First-principles data

Compound; Symmetry; System; Functional; Remark; Result
LiTaO2; R3m; -; HSE06 with spin-orbit coupling where it matters, at 300 K; -; HSE06 density-of-states hole mass mdh 0.68 m_0
Ag3HgPO4; P1; carriers: holes; HSE06 with spin-orbit coupling where it matters, at 300 K; -; HSE06 density-of-states hole mass mdh 3.44 m_0
As2Se3; R-3m, no. 166; carriers: holes; HSE06 with spin-orbit coupling where it matters, at 300 K; -; HSE06 density-of-states hole mass mdh 1.27 m_0
InS; I4/mcm, no. 140; carriers: holes; HSE06 with spin-orbit coupling where it matters, at 300 K; -; HSE06 density-of-states hole mass mdh 0.76 m_0
AsSe2Te; P1, no. 1; -; HSE06 with spin-orbit coupling where it matters, at 300 K; -; "HSE06 density-of-states hole mass mdh 0.81 m_0; HSE06 electron DOS mass 0.59 m_0"
SiSeS; P21/c; -; HSE06 with spin-orbit coupling where it matters, at 300 K; -; HSE06 density-of-states hole mass mdh 8.77 m_0
HNa; Fm-3m, no. 225; -; HSE06 with spin-orbit coupling where it matters, at 300 K; -; HSE06 density-of-states hole mass mdh 5.73 m_0
delafossite AgO2Sc; R-3m, no. 166; carriers: holes; HSE06 with spin-orbit coupling where it matters, at 300 K; -; HSE06 density-of-states hole mass mdh 4.29 m_0
F3PbTl; Pm-3m, no. 221; -; HSE06; -; "HSE06 density-of-states hole mass mdh 0.33 m_0; HSE06 electron DOS mass 1.81 m_0; Nv*K* for holes (HSE06) 1.0; mh* in the lightest direction (HSE06) 0.33 m_0; largest eigenvalue of the HSE06 hole effective mass tensor 0.33 m_0; assured Nv*K* for holes (HSE06) 1.0"
IIn; Fm-3m, no. 225; -; HSE06 with spin-orbit coupling where it matters, at 300 K; -; HSE06 density-of-states hole mass mdh 0.58 m_0
ordered CdTe0.5S0.5; P-4m2, no. 115; -; HSE06 with spin-orbit coupling where it matters, at 300 K; -; "HSE06 density-of-states hole mass mdh 0.39 m_0; HSE06 electron DOS mass 0.13 m_0"
Cr2O7Y2; I41/a, no. 88; -; HSE06 with spin-orbit coupling where it matters, at 300 K; without spin-orbit coupling; HSE06 density-of-states hole mass mdh 7.77 m_0
F2Pb; Fm-3m, no. 225; -; HSE06; -; "HSE06 density-of-states hole mass mdh 14.82 m_0; HSE06 electron DOS mass 2.15 m_0; Nv*K* for holes (HSE06) 7.6; mh* in the lightest direction (HSE06) 3.85 m_0; largest eigenvalue of the HSE06 hole effective mass tensor 3.85 m_0; minimum same-k energy spacing between the topmost valence band and the next near the valence band maximum in HSE06 2.22 eV"
HgO3Ti; R-3c, no. 167; -; HSE06; -; "HSE06 density-of-states hole mass mdh 2.84 m_0; Nv*K* for holes (HSE06) 1.1; mh* in the lightest direction (HSE06) 2.45 m_0; largest eigenvalue of the HSE06 hole effective mass tensor 3.23 m_0; minimum same-k energy spacing between the topmost valence band and the next near the valence band maximum in HSE06 0.08 eV; assured Nv*K* for holes (HSE06) 1.1"
ScAlCO; P3m1; carriers: holes; HSE06 with spin-orbit coupling where it matters, at 300 K; -; HSE06 density-of-states hole mass mdh 1.57 m_0
Be2HgTe4Zn; Pc, no. 7; -; HSE06 with spin-orbit coupling where it matters, at 300 K; -; "HSE06 density-of-states hole mass mdh 0.40 m_0; HSE06 electron DOS mass 0.65 m_0"